Simulation summary

beta-gallium oxide (C2/m), F at the O position neighboring an O self-interstitial (F_O–O_i); hybrid DFT (HSE06) (remark: the host may rearrange around F_O–O_i(+2); shallow levels aren't counted); max. stable charge state: 2 e
carbon (Fd-3m), As on a lattice site neighboring O on a lattice site (As_C–O_C); hybrid DFT (HSE06) (remark: shallow levels aren't counted); max. stable charge state: 2 e
wurtzite gallium nitride, As at the N position neighboring B at the Ga position (As_N–B_Ga); hybrid DFT (HSE06) (remark: As_N–B_Ga(+4) may not be converged; shallow levels aren't counted); max. stable charge state: 4 e
zincblende gallium arsenide (F-43m), S at the As position neighboring Sn at the Ga position (S_As–Sn_Ga); hybrid DFT (HSE06) (remark: shallow levels aren't counted); max. stable charge state: 2 e; q_min (most negative stable charge): 0 e
diamond cubic silicon, C on a lattice site neighboring Fe at an interstitial site (C_Si–Fe_i); hybrid DFT (HSE06) (remark: shallow levels aren't counted); max. stable charge state: 1 e; q_min (most negative stable charge): 0 e
4H-silicon carbide (P63mc), Al at the Si position neighboring a vacancy on the Si sublattice (Al_Si–V_Si); hybrid DFT (HSE06) (remark: Al_Si–v_Si(0) can rearrange into a lower defect; Al_Si–v_Si can rearrange into a lower defect; shallow levels aren't counted); max. stable charge state: 0 e
bixbyite yttrium oxide, Hf at the Y position neighboring Zr at the Y position (Hf_Y–Zr_Y); hybrid DFT (HSE06) (remark: shallow levels aren't counted); max. stable charge state: 2 e; q_min (most negative stable charge): -1 e
baddeleyite-type hafnium oxide, Lu at the Hf position neighboring F at an interstitial site (Lu_Hf–F_i); hybrid DFT (HSE06) (remark: Lu_Hf–F_i(+1) can rearrange into a lower defect; the host may rearrange around Lu_Hf–F_i(+1); a lower state of Lu_Hf–F_i(+1) may be missing; Lu_Hf–F_i can rearrange into a lower defect; shallow levels aren't counted); max. stable charge state: 1 e
cubic indium oxide, Zn at the In position neighboring Zr at the In position (Zn_In–Zr_In); hybrid DFT (HSE06) (remark: shallow levels aren't counted); max. stable charge state: 2 e; q_min (most negative stable charge): 0 e
A-type lanthanum oxide, lanthanum–oxygen divacancy (V_La–V_O); hybrid DFT (HSE06) (remark: the host may rearrange around v_La–v_O(+2); a lower state of v_La–v_O(+2) may be missing; shallow levels aren't counted); max. stable charge state: 2 e
molybdenite (molybdenum disulfide) (P63/mmc), F at the S position neighboring a vacancy on the S sublattice (F_S–V_S); hybrid DFT (HSE06) (remark: F_S–v_S(+1) has its parts in two layers; shallow levels aren't counted); max. stable charge state: 1 e
monoclinic zirconia (P21/c), Ge at the Zr position neighboring Nb at the Zr position (Ge_Zr–Nb_Zr); hybrid DFT (HSE06) (remark: shallow levels aren't counted); max. stable charge state: 2 e; q_min (most negative stable charge): -3 e